Computed values

Calculations on V4Ru4Rh5 (I4/m) with r2SCAN meta-GGA yield a vanadium 3d density of states at the Fermi energy per eV per vanadium atom of 0.88, a ruthenium 4d density of states at the Fermi energy per eV per ruthenium atom of 0.91 and a rhodium 4d density of states at the Fermi energy per eV per rhodium atom of 0.48.
Calculations on Pb2MgSnCl8 (P2/m, no. 10) with r²SCAN+rVV10 yield a me* of 0.91 m0.
With r2SCAN meta-GGA, we obtain for VNiAs (P-62m, no. 189) a Vzz at the V nucleus of -2.28 ×10²¹ V/m², a η of the EFG at V of 0.20, a modulus of the vanadium nuclear quadrupole coupling e²Qq/h of 2.87 MHz, a max. NQR freq. (V) of 0.611 MHz, a Vzz at the Ni nucleus of 1.19 ×10²¹ V/m² and a η of the EFG at Ni of 0.24.
With r2SCAN meta-GGA, we obtain for ordered Sr0.5Ca0.5TiO3 (Pmc2_1, no. 26) a me* (DOS) of 1.2 m0, an electron effective density of states (Nc) at 300 K of 3.1e+19 per cm³, an energy of the next conduction band above the lowest one of 0.02 eV, a hole mass of 3.0 m0, a DOS effective mass m*_DOS (holes) of 7.3 m0 and a valence-band effective DOS at 300 K of 4.9e+20 per cm³.